HSE run on Al2BaTe4 [P4/nbm, #125] finished: calculated least direct gap = 2.26 eV, calculated band gap with spin-orbit coupling = 2.00 eV
HSE run on α-HfNBr finished: calculated least direct gap = 3.23 eV
HSE run on RaSr2O6 [C2/m, #12] finished: calculated least direct gap = 4.24 eV, calculated band gap with spin-orbit coupling = 4.25 eV
HSE run on Cs4Ni2Te5S [Pm] finished: calculated least direct gap = 1.62 eV, calculated band gap with spin-orbit coupling = 1.46 eV
HSE run on Lu2Ce2O7 [Fd-3m, #227] finished: calculated least direct gap = 2.86 eV
r²SCAN run on BiCa2I [C2/c, #15] finished: calculated least direct gap = 1.37 eV
HSE run on AuTlS2 [Cmcm, #63] finished: calculated least direct gap = 1.67 eV, calculated band gap with spin-orbit coupling = 1.17 eV, density = 6.26 g/cm³, energy above competing phases = 52 meV/atom
r2SCANh run on RhBe11Se12 [C2, #5] finished: calculated least direct gap = 0.53 eV, density = 4.38 g/cm³, energy above competing phases = 358 meV/atom